amorphous In-Ga-Zn oxide (In:Ga:Zn = 5:1:6), O atom (bonded to 1 Ga and 2 Zn at 1.84 to 1.98 Å), defect-free, quenched sample 6 by HSE06 on r²SCAN geometries (remark: such values missed their lab check; a learned potential made the glass) => oxygen-17 quadrupolar coupling C_Q 5.29 MHz